We ran r²SCAN+rVV10 on amorphous C$_{0.81}$H$_{0.19}$ (2.298 g/cm3) (remark: a learned potential made the glass; this method failed its lab check; its conductivities tend to be low) and found that its thermal conductivity (Allen-Feldman, 100 K) is 0.413 W/mK, its thermal conductivity (Allen-Feldman, 150 K) is 0.742 W/mK, its thermal conductivity (Allen-Feldman, 200 K) is 1.06 W/mK, its thermal conductivity (Allen-Feldman, 250 K) is 1.34 W/mK, its thermal conductivity (Allen-Feldman, 400 K) is 1.94 W/mK and its thermal conductivity (Allen-Feldman, 500 K) is 2.19 W/mK.

When amorphous Ge$_{38}$Te$_{29}$Se$_{27}$Sb$_6$ is calculated with r²SCAN+rVV10 (remark: a learned potential made the glass; this method failed its lab check; its conductivities tend to be low), the thermal conductivity (Allen-Feldman, 600 K) is 0.163 W/mK.

We ran r²SCAN+rVV10 on amorphous SiO$_{0.24}$N$_{1.17}$ (remark: a learned potential made the glass; this method failed its lab check; its conductivities tend to be low) and found that its thermal conductivity (Allen-Feldman, 600 K) is 1.72 W/mK.

We ran r²SCAN+rVV10 on amorphous Hf$_{0.49}$Al$_{0.29}$Zr$_{0.22}$O$_{0.83}$N$_{0.68}$ (remark: a learned potential made the glass; this method failed its lab check; its conductivities tend to be low) and found that its thermal conductivity (Allen-Feldman, 100 K) is 0.372 W/mK, its thermal conductivity (Allen-Feldman, 150 K) is 0.527 W/mK, its thermal conductivity (Allen-Feldman, 200 K) is 0.649 W/mK, its thermal conductivity (Allen-Feldman, 250 K) is 0.741 W/mK, its thermal conductivity (Allen-Feldman, 400 K) is 0.898 W/mK and its thermal conductivity (Allen-Feldman, 500 K) is 0.949 W/mK.

When an amorphous solid of 14.7% Na2O, 16.2% K2O, 18.4% BaO, 50.7% P2O5 by moles is calculated with r²SCAN+rVV10 (remark: a learned potential made the glass; this method failed its lab check; its conductivities tend to be low), the thermal conductivity (Allen-Feldman, 600 K) is 0.461 W/mK.

We ran r²SCAN+rVV10 on amorphous Si62Ca38 oxide (remark: a learned potential made the glass; this method failed its lab check; its conductivities tend to be low) and found that its thermal conductivity (Allen-Feldman, 600 K) is 0.943 W/mK.

When amorphous ZnO-Ga$_2$O$_3$-SiO$_2$ (20.5 mol% SiO$_2$ and 13.6 mol% Ga$_2$O$_3$, balance ZnO) is calculated with r²SCAN+rVV10 (remark: a learned potential made the glass; this method failed its lab check; its conductivities tend to be low), the thermal conductivity (Allen-Feldman, 100 K) is 0.430 W/mK, the thermal conductivity (Allen-Feldman, 150 K) is 0.542 W/mK, the thermal conductivity (Allen-Feldman, 200 K) is 0.613 W/mK, the thermal conductivity (Allen-Feldman, 250 K) is 0.661 W/mK, the thermal conductivity (Allen-Feldman, 400 K) is 0.735 W/mK and the thermal conductivity (Allen-Feldman, 500 K) is 0.759 W/mK.

We ran r²SCAN+rVV10 on amorphous ZnO-GeO$_2$-In$_2$O$_3$ (30.9 mol% GeO$_2$ and 3.1 mol% In$_2$O$_3$, balance ZnO) (remark: a learned potential made the glass; this method failed its lab check; its conductivities tend to be low) and found that its thermal conductivity (Allen-Feldman, 600 K) is 0.825 W/mK.